Q: What does r2SCAN give for O vacancy with added F near the amorphous ZrO$_{2}$/amorphous SiO$_{2}$ interface (a-ZrO$_{2}$ side of interface 1, d = 0.3 Å) (remark: one site in one model; shallow levels aren't counted)?
A: The stable charge state at the VBM of amorphous ZrO$_{2}$ is 1 e and the defect charge state with the Fermi level at the conduction band edge of amorphous ZrO$_{2}$ is 0.00 e.